Simulation summary

Calculations on the etch step (*O)2Si(CH3)2 + HF(g) + H2O(g) → (*O)2SiF(CH3) + CH4(g) + H2O(g) (HF replacing CH3, with H2O as the proton's relay) on amorphous SiO2 with 4.1 Si-CH3 per nm² (at the Si that starts bonded to O at 1.64, O at 1.65, C at 1.84 and C at 1.85 Å, whose 1.85 Å bond breaks, 1.45 nm² cell) with transition-state theory on rev-vdW-DF2//r²SCAN+rVV10 (remark: r2SCAN+rVV10 missed its lab check on barriers; may include the release of crowding strain; one patch of a glass that a learned potential made; one site of one small amorphous model) yield a log₁₀[k(25 °C)/s⁻¹] for reaction from the adsorbed complex of -23.9, a log₁₀[k(250 °C)/s⁻¹] for reaction from the adsorbed complex of -9.3 and a log₁₀[k(600 °C)/s⁻¹] for reaction from the adsorbed complex of -1.5.